monoclinic LaTaO<sub>4</sub> (space group C2/c, #15), (010) surface, 17.1-Å-thick slab
functional: DFT-r2SCAN
electron affinity: 2.75 eV

orthorhombic BaSr<sub>3</sub>S<sub>6</sub> (space group Imm2, #44)
functional: DFT-r2SCAN
E<sub>f</sub>: -1.87 eV per atom

tetragonal WP (space group I4<sub>1</sub>md, #109)
functional: DFT-PBEsol
a-axis lattice constant: 3.210 Å
c: 11.11 Å
theoretical density: 12.47 g/cm3
mean nearest-neighbour distance: 2.447 Å
minimum distance between any two atoms: 2.447 Å
expt.: WP (MnP type, Pnma): density = 12.06 g/cm³ (direct density measurement)

hexagonal WMoS<sub>4</sub> (space group P-6m2, #187), neutral native Mo interstitial, supercell size: 24 atoms
functional: PBE+D3(BJ)
remark: doubtful: the moment doesn't fit the electron count, so bands are partly filled on this k-mesh
total spin moment m<sub>s</sub> of the cell: 0.515 μB
largest local magnetic moment (spin contribution): 0.186 μB

α-MoSi<sub>2</sub>, (001) surface, 11.8-Å-thick slab
functional: WC
density of states within about 0.2 eV of the Fermi energy: 0.369 states/eV per atom

orthorhombic Co<sub>4</sub>Ni<sub>2</sub>PtCu<sub>5</sub> (space group Pmm2, #25)
functional: PET-OMat-S (machine-learned potential)
G<sub>Hill</sub>: 61.84 GPa
polycrystalline Young's modulus (Hill): 166.2 GPa
highest phonon frequency at q = 0 for the cell used in the calculation: 271.0 1/cm
ΔH<sub>mix</sub> relative to Co<sub>4</sub>Ni<sub>3</sub>Cu<sub>5</sub> (Pmm2) and Co<sub>4</sub>Pt<sub>3</sub>Cu<sub>5</sub> (Pmm2): -2.946 meV atom⁻¹
polycrystalline Poisson's ratio ν (Hill average): 0.344
polycrystalline longitudinal sound velocity: 5.043 km s⁻¹

ZrTi5 (space group P-6m2), V substituting for Zr, 1 in 4
functional: PET-OMat-S (machine-learned potential)
ΔE<sub>sub</sub>: 0.28 eV

monoclinic Hf<sub>3</sub>Zr<sub>2</sub>N<sub>5</sub> (space group C2/m, #12)
functional: DFT-r2SCAN
density of states within about 0.4 eV of the Fermi energy: 0.305 states/eV per atom

ScInSb<sub>2</sub>Te<sub>6</sub>, neutral In-on-Sb antisite (site 1 of 2) in a sheet, supercell size: 20 atoms
functional: HSEsol
remark: doubtful
ionization potential: 5.40 eV

WS<sub>2</sub>, neutral W vacancy in a sheet, sulfur-rich, 36 atoms/cell
functional: revTPSS
remark: doubtful: it includes the strain energy of another functional's geometry
formation energy E<sub>f</sub>: 4.35 eV

tetragonal CoNi<sub>4</sub>Al<sub>5</sub> (space group P4/mmm, #123), (110) surface, 4.0-Å-thick slab
functional: DFT-r2SCAN
work function φ: 4.81 eV

cubic LiH (space group Fm-3m, #225), Hg replacing Li, substitution level 1/27
functional: DFT-PBEsol
remark: doubtful
computed maximum bandgap in the neighbourhood of the Fermi energy: 1.613 eV